First-principles data

Crystal	Space group	System	Theory	Remark	Result
2H-molybdenum disulfide	-	C_{S}-C_{S} associate, 2H polytype, at the measured lattice, charge -1, D3h symmetry, local vibrational mode: the 2nd highest of 5, shared by the defect's C and C, 2-fold degenerate	r2SCAN	-	isotope shift of the harmonic wavenumber (¹³C in place of ¹²C at both of the defect's C) -24.6 cm-1
o-hafnium oxide	Pca2_1, no. 29	Si_{Hf}-V_{Hf} associate, charge -4, C1 symmetry, local vibrational mode: the 3rd highest of 3, mostly of atoms other than the defect's Si	r2SCAN	its lab check passed, but had no case like this; may lie within the host's longitudinal optical band	isotope shift of the harmonic wavenumber (³⁰Si in place of ²⁸Si at the defect's Si) -2.6 cm-1; isotope shift of the harmonic wavenumber (¹⁸O in place of ¹⁶O at an O 1.66 Å from the defect's Si) -18.6 cm-1
cuprous oxide	Pn-3m, no. 224	H_{i} defect, charge +1, Cs symmetry, local vibrational mode: the highest of 6 found about its light atoms, mainly a stretch of O-H	r2SCAN	the structure may be metastable in r2SCAN	isotope shift of the harmonic wavenumber (D in place of the defect's H) -931.2 cm-1; harmonic H/D wavenumber ratio (D in place of the defect's H) 1.373; isotope shift of the harmonic wavenumber (¹⁸O in place of ¹⁶O at an O 0.98 Å from the defect's H) -11.5 cm-1
wurtzite GaN	P63mc	Ca on Ga's site next to Si on Ga's site, charge 0, C1 symmetry, local vibrational mode: the 3rd highest of 9, mainly a stretch of N-Si	r2SCAN	may lie within the host's longitudinal optical band	isotope shift of the harmonic wavenumber (³⁰Si in place of ²⁸Si at the defect's Si) -3.3 cm-1; isotope shift of the harmonic wavenumber (¹⁵N in place of ¹⁴N at an N 1.79 Å from the defect's Si) -11.1 cm-1
wurtzite ZnO	P63mc	Ag on Zn's site next to S on O's site, charge 0, nearly C3v symmetry, local vibrational mode: the 2nd highest of 3, in a phonon gap	r2SCAN	its lab check passed, but had no case like this	isotope shift of the harmonic wavenumber (³⁴S in place of ³²S at the defect's S) -7.5 cm-1